Sr3SnN (P63/mmc) was studied in hybrid DFT (HSE06), where its computed band gap E_g equals 0.0 eV.

Ba3Fe2ScO8 (P2/c) was studied in hybrid DFT (HSE06), where its computed band gap E_g equals 0.1 eV.

orthorhombic MnInZrS3 (Cmcm) was studied in hybrid DFT (HSE06), where its computed band gap E_g equals 0.0 eV.

monoclinic Au(O2)Cl (C2/c) was studied in r2SCAN+rVV10, where its computed band gap E_g equals 0.3 eV.

Within hybrid DFT (HSE06), orthorhombic LaCo3 (Pmmn) is found to have a computed band gap E_g of 0.0 eV.

Within DFT (r2SCAN), Ni6SnTe2 (I4mm) is found to have a computed band gap E_g of 0.0 eV.

Within hybrid DFT (HSE06), rhombohedral K2MnW3O12 (R-3m) is found to have a computed band gap E_g of 2.8 eV.

triclinic C28H20Cl6FeN4 (P-1) was studied in hybrid DFT (HSE06), where its computed band gap E_g equals 3.1 eV.

orthorhombic Cs2BeGeO4 (Fddd) was studied in hybrid DFT (HSE06), where its computed band gap E_g equals 5.6 eV.

monoclinic Y2Al3Si2 (C2/m) was studied in DFT (r2SCAN), where its computed band gap E_g equals 0.0 eV.

tetragonal Cu2AuSbSe4 (I-42m) was studied in hybrid DFT (HSE06), where its computed band gap E_g equals 0.0 eV.

triclinic C4H8N16O2 (P-1) was studied in hybrid DFT (HSE06), where its computed band gap E_g equals 2.5 eV.

monoclinic Cu3In2(PO4)4 (P21/c) was studied in hybrid DFT (HSE06), where its computed band gap E_g equals 3.7 eV.

rhombohedral BaAlF6 (R-3m) was studied in hybrid DFT (HSE06), where its computed band gap E_g equals 0.0 eV.

cubic Cs2SnVBr6 (Fm-3m) was studied in hybrid DFT (HSE06), where its computed band gap E_g equals 3.3 eV.

orthorhombic Ti4Rh3Cu4 (Immm) was studied in DFT (r2SCAN), where its computed band gap E_g equals 0.0 eV.

triclinic Ca4AlTi3Si4O19F (P-1) was studied in hybrid DFT (HSE06), where its computed band gap E_g equals 4.8 eV.

Tm2(CO3)3 (I213) was studied in hybrid DFT (HSE06) (remark: 4f levels left out), where its computed band gap E_g equals 7.9 eV.

Within hybrid DFT (HSE06), Tb2SnI2 (R-3m) (remark: 4f levels left out) is found to have a computed band gap E_g of 0.2 eV.

Within hybrid DFT (HSE06), cubic Rb2Po (Fm-3m) is found to have a computed band gap E_g of 2.2 eV.

Within hybrid DFT (HSE06), monoclinic Mn2P2S7 (C2) is found to have a computed band gap E_g of 3.0 eV.

monoclinic Ba2Mo3O10 (C2/m) was studied in hybrid DFT (HSE06), where its computed band gap E_g equals 1.3 eV.

Within r2SCAN+rVV10, monoclinic CsSe2 (C2/c) is found to have a computed band gap E_g of 0.0 eV.

KCu2F5 (Imma) was studied in r2SCAN+U, where its computed band gap E_g equals 2.5 eV.

tetragonal BaMnPdAs2 (I-4m2) was studied in hybrid DFT (HSE06), where its computed band gap E_g equals 0.0 eV.

As measured, Nb3B4 (Immm) has a band gap of 0 eV (metallic, no gap). Nb3B4 (Immm) was studied in DFT (r2SCAN), where its computed band gap E_g equals 0.0 eV.

Within DFT (r2SCAN), Pd2BiSb (P-6m2) is found to have a computed band gap E_g of 0.0 eV.

Within r2SCAN+rVV10, NaBi2Cl7 (P-1) is found to have a computed band gap E_g of 3.7 eV.

monoclinic Ce4C2IBr4 (C2/m) was studied in hybrid DFT (HSE06), where its computed band gap E_g equals 0.0 eV.

Within hybrid DFT (HSE06), orthorhombic BaOsO5 (Imm2) is found to have a computed band gap E_g of 2.7 eV.

Within DFT (r2SCAN), Fe2Co3 (C2/m) is found to have a computed band gap E_g of 0.0 eV.

tetragonal Cu2AsS4 (I-42m) was studied in hybrid DFT (HSE06), where its computed band gap E_g equals 0.0 eV.